Computed values

Crystal  Space group  Method  Magnetic moment [μB per atom]
LiMg2Bi  Fm-3m  DFT-r2SCAN  0.00